DFT results

| Compound | Space group | Case | measured | Method | Remark | Surface energy [J/m2] |
|---|---|---|---|---|---|---|
| CoRu$_{3}$ | C2/m, #12 | (001) facet, d$_{slab}$ = 9.1 Å | - | DFT-PBEsol | - | 3.31 |
| B1 AlN | - | (110) facet, d$_{slab}$ = 10.1 Å | - | PBE+D4 | doubtful: it includes the strain energy of another functional's geometry | 3.79 |
| rock-salt ScN | Fm-3m, #225 | (001) facet, d$_{slab}$ = 15.8 Å | - | DFT-PBE | - | 1.18 |
| Ta$_{2}$O$_{5}$ | Pmmn, #59 | (010) facet, d$_{slab}$ = 19.5 Å | - | DFT-r2SCAN | - | 0.80 |
| Li4NH | I41/a | (001) surface, 4.9 Å film | - | rSCAN | doubtful: it includes the strain energy of another functional's geometry | 0.84 |
| GaAl2As2P | Cm | (010) surface, 8.0 Å film | - | PET-MAD-S 1.6+D3(BJ) (machine-learned potential) | - | 0.99 |
| TiGeSb | P4/nmm, #129 | (100) facet, d$_{slab}$ = 9.2 Å | - | DFT-PBEsol | - | 1.48 |
| rock-salt NaBr | Fm-3m | (110) surface, 8.4 Å film | NaBr (Fm-3m): surface energy = 0.178 J/m² ((001) face, extrapolated to 0 K, cleavage or contact angle) | PET-MAD-S 1.6+D3(BJ) (machine-learned potential) | - | 0.42 |
| ordered In$_{0.4}$Ga$_{0.2}$Al$_{0.4}$P | R3m, #160 | (11-20) facet, d$_{slab}$ = 6.0 Å | - | revPBE+D3(BJ) | doubtful: it includes the strain energy of another functional's geometry | 1.08 |
| In3Ga2As5 | Cm | (010) surface, 6.4 Å film | - | DFT-PBE | - | 0.50 |
| PbCdS2 | R-3m | (11-20) surface, 8.0 Å film | - | DFT-PBEsol | - | 0.43 |
| beta-Sn3N4 | P63/m | (0001) surface, 5.2 Å film | - | DFT (LDA) | doubtful: it includes the strain energy of another functional's geometry | 1.82 |
| Cd$_{3}$Nb | Pm-3m, #221 | (111) facet, d$_{slab}$ = 12.2 Å | - | DFT-PBE | doubtful: it includes the strain energy of another functional's geometry | 1.29 |
| In$_{8}$CuAu | C222, #21 | (010) facet, d$_{slab}$ = 11.9 Å | - | DFT-PBEsol | - | 0.54 |
| SnHfSr$_{2}$O$_{6}$ | I4/m, #87 | (100) facet, d$_{slab}$ = 5.7 Å | - | SevenNet-l3i5 (machine-learned potential) | - | 0.99 |
| L10 MnPt | - | (110) facet, d$_{slab}$ = 10.1 Å | - | SevenNet-0 (machine-learned potential) | not the ground state | 1.24 |